First-principles data

Within r2SCAN on HSE06 geometries, the B-vacancy pair (B_{Si}–V_{N}) in beta-Si3N4 (charge -1, spin 1/2, on the N site with 3 Si at a mean 1.73 Å, about Cs symmetry, nucleus: N with 3 Si at 1.73 to 1.74 Å, 4.49 Å from the atom with the most spin, mean of 2 alike) (remark: this charge is never the stable one; in a test radical the isotropic part was over 25% off the all-electron value) is found to have a ¹⁴N Fermi contact hyperfine constant of 3.54 MHz and a nitrogen-14 anisotropic hyperfine parameter (A∥ − a)/2 of 0.20 MHz.